Q: What does HSE give for Ni on C's site in C [Fd-3m] (with the pure elements as reservoirs) (remark: a hybrid suits this metal reservoir poorly; not checked against measurements)?
A: The defect formation energy at mid-gap is 7.74 eV, the energetically most favorable charge state, Fermi level halfway between VBM and CBM is -1 e, the ΔEf(q = +2) with the Fermi energy at the VBM is 6.17 eV, the ΔEf(q = +1) with the Fermi energy at the VBM is 6.46 eV, the ΔEf(q = 0) with the Fermi energy at the VBM is 7.97 eV and the ΔEf(q = -1) with the Fermi energy at the VBM is 10.39 eV.

Task: estimate the rev-vdW-DF2 with HSE06 band edges result for Cl on Si's site in FeSi-type RuSi [P213] (with the pure elements as reservoirs) (remark: an unsure finite-size correction; not checked against measurements).
Answer: defect formation energy at mid-gap 3.77 eV and energetically most favorable charge state, Fermi level halfway between VBM and CBM 1 e

Q: What does rev-vdW-DF2 with HSE06 band edges give for Ti in an interstitial position (Ti_i) in β-moly disilicide (using elemental reference phases for the atomic chemical potentials) (remark: an unsure finite-size correction; a lower state may be missing; not checked against measurements)?
A: The defect formation energy at mid-gap is 6.94 eV and the energetically most favorable charge state, Fermi level halfway between VBM and CBM is 0.00 e.

Q: What does HSE give for C replacing S (C_S) in 1T-hafnium(IV) sulfide [P-3m1, No. 164] (using elemental reference phases for the atomic chemical potentials) (remark: not checked against measurements)?
A: The defect formation energy at mid-gap is 5.19 eV, the energetically most favorable charge state, Fermi level halfway between VBM and CBM is -2 e, the ΔEf(q = +2) with the Fermi energy at the VBM is 3.94 eV, the ΔEf(q = +1) with the Fermi energy at the VBM is 4.67 eV, the ΔEf(q = 0) with the Fermi energy at the VBM is 5.42 eV and the ΔEf(q = -2) with the Fermi energy at the VBM is 7.03 eV.

Q: What does HSE give for Au replacing Zr (Au_Zr) in polar orthorhombic zirconium(IV) oxide (using elemental reference phases for the atomic chemical potentials) (remark: a hybrid suits this metal reservoir poorly; not checked against measurements)?
A: The defect formation energy at mid-gap is 11.69 eV, the energetically most favorable charge state, Fermi level halfway between VBM and CBM is -1 e, the ΔEf(q = +1) with the Fermi energy at the VBM is 11.58 eV, the ΔEf(q = 0) with the Fermi energy at the VBM is 12.99 eV, the ΔEf(q = -1) with the Fermi energy at the VBM is 14.45 eV and the ΔEf(q = -2) with the Fermi energy at the VBM is 17.37 eV.

Q: What does rev-vdW-DF2 with HSE06 band edges give for B in an interstitial position (B_i) in t-tellurium (using elemental reference phases for the atomic chemical potentials) (remark: an unsure finite-size correction; a lower state may be missing; not checked against measurements)?
A: The defect formation energy at mid-gap is 2.29 eV and the energetically most favorable charge state, Fermi level halfway between VBM and CBM is 1 e.

Q: What does r²SCAN with HSE06 band edges give for Ca replacing Si (Ca_Si) in 3C-carborundum (using elemental reference phases for the atomic chemical potentials) (remark: not converged with the cell's size; not checked against measurements)?
A: The defect formation energy at mid-gap is 6.13 eV and the energetically most favorable charge state, Fermi level halfway between VBM and CBM is 0.00 e.

Q: What does rev-vdW-DF2 with HSE06 band edges give for interstitial P in h-BN [P63/mmc] (with the pure elements as reservoirs) (remark: a lower state may be missing; not checked against measurements)?
A: The defect formation energy at mid-gap is 5.25 eV and the energetically most favorable charge state, Fermi level halfway between VBM and CBM is 0.00 e.

Q: What does rev-vdW-DF2 with HSE06 band edges give for Ba replacing Zn (Ba_Zn) in IGZO (ZnInGaO4) [R3m, No. 160] (using elemental reference phases for the atomic chemical potentials) (remark: not checked against measurements)?
A: The defect formation energy at mid-gap is -0.55 eV and the energetically most favorable charge state, Fermi level halfway between VBM and CBM is 0.00 e.

Task: estimate the rev-vdW-DF2 with HSE06 band edges result for Al replacing Ge (Al_Ge) in alpha-quartz germanium(IV) oxide [P3121, No. 152] (using elemental reference phases for the atomic chemical potentials) (remark: not checked against measurements).
Answer: defect formation energy at mid-gap -1.99 eV and energetically most favorable charge state, Fermi level halfway between VBM and CBM -1 e

Task: estimate the rev-vdW-DF2 with HSE06 band edges result for N replacing O (N_O) in alpha-aluminum(III) oxide (using elemental reference phases for the atomic chemical potentials) (remark: not checked against measurements).
Answer: defect formation energy at mid-gap 4.58 eV and energetically most favorable charge state, Fermi level halfway between VBM and CBM -1 e

Task: estimate the rev-vdW-DF2 with HSE06 band edges result for Ru on B's site in zinc-blende BP [F-43m] (with the pure elements as reservoirs) (remark: not checked against measurements).
Answer: defect formation energy at mid-gap 3.08 eV and energetically most favorable charge state, Fermi level halfway between VBM and CBM 1 e

Q: What does rev-vdW-DF2 with HSE06 band edges give for W in an interstitial position (W_i) in baddeleyite-type hafnium(IV) oxide (using elemental reference phases for the atomic chemical potentials) (remark: a lower state may be missing; not checked against measurements)?
A: The defect formation energy at mid-gap is 5.19 eV and the energetically most favorable charge state, Fermi level halfway between VBM and CBM is 2 e.

Q: What does rev-vdW-DF2 with HSE06 band edges give for Na in an interstitial position (Na_i) in rhombohedral diantimony tritelluride (using elemental reference phases for the atomic chemical potentials) (remark: an unsure finite-size correction; a lower state may be missing; not checked against measurements)?
A: The defect formation energy at mid-gap is -0.61 eV and the energetically most favorable charge state, Fermi level halfway between VBM and CBM is 1 e.

Task: estimate the rev-vdW-DF2 with HSE06 band edges result for P on B's site in cubic BAs [F-43m] (with the pure elements as reservoirs) (remark: not checked against measurements).
Answer: defect formation energy at mid-gap 3.31 eV and energetically most favorable charge state, Fermi level halfway between VBM and CBM 1 e

Task: estimate the HSE result for Na replacing Hf (Na_Hf) in hafnium zirconate (HfZrO4) [P21, No. 4] (ordered alloy, chemical potentials referenced to the elemental phases) (remark: a hybrid suits this metal reservoir poorly; not checked against measurements).
Answer: defect formation energy at mid-gap 7.21 eV, energetically most favorable charge state, Fermi level halfway between VBM and CBM -3 e, ΔEf(q = 0) with the Fermi energy at the VBM 11.66 eV, ΔEf(q = -1) with the Fermi energy at the VBM 12.75 eV and ΔEf(q = -3) with the Fermi energy at the VBM 15.82 eV